Simulation summary

Calculations on a C dangling bond (backed by three Si, a C adatom on the hollow site) near the interface of SiO2 on the polar faces of 4H-SiC (model 4) (0.4 Å into the amorphous SiO$_2$ from interface 1, the Si face (0001) of 4H-SiC against SiO$_2$) with DFT-HSE06 (remark: one site in one model; shallow levels aren't counted) yield a thermodynamically stable charge state with E$_F$ at the 4H-SiC valence band maximum of 1 e and a stable charge q for a Fermi energy at the 4H-SiC conduction-band edge of -1 e.